Calculated properties

Q: What does r2SCAN linear response, Monte Carlo give for AgPbBiFe2S6 in Imm2?
A: The antiferromagnetic ordering temperature T_N from linear-response exchange parameters is 634 K.

Task: estimate the r2SCAN+U result for tetragonal LiTiVO4 in P41, #76.
Answer: maximum on-site magnetic moment 1.48 μ_B, J_s 0.00 T and energy gain of the FM state over the most stable alternative spin configuration -5 meV per magnetic atom

Q: What does r2SCAN give for hexagonal KSnAs in P63mc, #186?
A: The ε_∞ (r2SCAN) is 8.75.

Q: What does HSE06 give for monoclinic K2Te5 in C2/m, #12?
A: The calculated minimum direct energy gap is 0.83 eV.

Q: What does r2SCAN give for NaSnBi in P63mc?
A: The net spin moment is 0.00 μB per atom.

Task: estimate the HSE06 result for monoclinic CsRhF4 in C2/c, #15.
Answer: calculated minimum direct energy gap 2.70 eV

Q: What does r2SCAN+rVV10 give for CsAu3Se2 in P-3m1?
A: The crystallographic density D_x is 8.33 g/cm³, the decomposition energy (negative if stable) is -1 meV/atom and the E_coh is 3.41 eV per atom.

Q: What does r2SCAN+U give for rhombohedral Lu4V3MoO14 in R-3m, #166?
A: The V/N is 11.3 Å3/atom.

Task: estimate the r2SCAN+rVV10 fit to orders result for tetragonal K2Mn4As3F in I-4m2, #119 (transition: Curie).
Answer: Weiss temperature θ from a fit to spin-configuration energies -2015 K

Task: estimate the r2SCAN result for rhombohedral NiAl2GeO6 in R3, #146.
Answer: crystallographic density D_x 5.20 g/cm³, decomposition energy (negative if stable) 36 meV/atom and E_coh 5.69 eV per atom

Q: What does r2SCAN give for rhombohedral ScHf2V3Al3 in R-3m, #166?
A: The crystallographic density D_x is 6.77 g/cm³, the E_coh is 4.89 eV per atom and the total density of states (TDOS) at E_F is 0.74 per eV per atom.

Task: estimate the r2SCAN+rVV10 result for rhombohedral Na2CeCl6 in R-3, #148.
Answer: calculated band gap 1.94 eV

Task: estimate the r2SCANh result for HgZr2O4F2 in C2/m.
Answer: V/N 12.6 Å3/atom

Task: estimate the r2SCAN+rVV10 result for KAl(CO3)2 in C2/c.
Answer: crystallographic density D_x 2.84 g/cm³, decomposition energy (negative if stable) 16 meV/atom and E_coh 5.84 eV per atom

Q: What does r2SCAN+rVV10 give for monoclinic Nb2Br7F3 in C2, #5?
A: The crystallographic density D_x is 3.93 g/cm³ and the E_coh is 3.92 eV per atom.

Q: What does r2SCAN give for cubic ZrTiAgZn in F-43m, #216?
A: The maximum on-site magnetic moment is 1.21 μ_B, the J_s is 0.00 T, the spin polarization ratio at the Fermi energy (absolute value) is 0.0 % and the energy gain of the FM state over the most stable alternative spin configuration is -19 meV per magnetic atom.

Q: What does r2SCAN give for NiMnF4 in I41md?
A: The decomposition energy (negative if stable) is 5 meV/atom.

Q: What does HSE06 give for triclinic NaScSbBr7 in P-1, #2?
A: The calculated minimum direct energy gap is 3.95 eV.

Q: What does r2SCAN give for hexagonal GdHTe in P63/mmc, #194?
A: The modulus of rigidity (G) is 53.4 GPa and the tensile modulus is 128 GPa.

When AgBi3S5 (C2/m) is measured, the density is 6.72 g/cm³ (calculated from measured unit cell, X-ray density).
Task: estimate the r2SCAN+D4 result for hexagonal AgBi3S5 in P63/mcm, #193.
Answer: crystallographic density D_x 7.53 g/cm³

In experiments on CaO2 (I4/mmm), the density is 3.23 g/cm³.
Q: What does r2SCAN give for orthorhombic CaO2 in Pnma, #62?
A: The crystallographic density D_x is 3.14 g/cm³, the decomposition energy (negative if stable) is 83 meV/atom and the E_coh is 4.66 eV per atom.

Q: What does r2SCAN give for La2Co2PdP4 in P-4m2?
A: The energy of antiparallel relative to parallel spins with identical cell and atomic positions is -2.5 meV per magnetic atom, the Δ(E_AFM − E_FM) per +1% volumetric strain is -0.23 meV per magnetic atom, the FM/AFM ratio of local magnetic moment magnitudes is 0.99 and the relative volume excess of the ferromagnetic state over the antiparallel spin state is -0.04 %.

Task: estimate the HSE06 result for monoclinic KPd3Br7 in P2, #3.
Answer: calculated minimum direct energy gap 2.26 eV

Task: estimate the r2SCAN result for orthorhombic Mg2MnAs2 in Ibam, #72.
Answer: net spin moment 0.00 μB per atom

Task: estimate the rev-vdW-DF2 result for monoclinic Pb2Bi2O4S in P2/m, #10.
Answer: crystallographic density D_x 7.81 g/cm³

Q: What does r2SCAN+U give for monoclinic U2TiO6 in C2/c, #15?
A: The crystallographic density D_x is 8.97 g/cm³ and the decomposition energy (negative if stable) is 15 meV/atom.

Q: What does HSE06 give for trigonal Au3IrI6 in P312, #149?
A: The calculated minimum direct energy gap is 2.54 eV.

Task: estimate the r2SCAN+rVV10 result for RbAuCl2 in C2/m.
Answer: formation energy per atom -1.28 eV per atom

Q: What does HSE06 give for triclinic TlLu6Sc5O18 in P1, #1?
A: The formation energy per atom is -3.38 eV per atom.

Q: What does r2SCAN+rVV10 give for monoclinic Cs2BaSrBi2 in P21/m, #11?
A: The crystallographic density D_x is 5.31 g/cm³, the decomposition energy (negative if stable) is 4 meV/atom and the E_coh is 2.72 eV per atom.

Task: estimate the r2SCAN+rVV10 result for TlNbSe2 in P-6m2.
Answer: crystallographic density D_x 7.67 g/cm³, E_coh 4.45 eV per atom and total density of states (TDOS) at E_F 0.484 per eV per atom

Q: What does r2SCAN give for cubic TiV3C4 in Pm-3m, #221?
A: The modulus of rigidity (G) is 221 GPa and the tensile modulus is 534 GPa.